Calculated properties

Within PBEsol, quasi-harmonic to first order, Cd3LiRbS4 (space group R3m) is found to have a thermal expansion along c at 300 K by PBEsol of 14.6 10⁻⁶/K.